Computed values

DFT-HSE06 predicts that Li₂MgSiTe₄ (Pmn2₁) has a net magnetic moment of 0.00 μB per atom.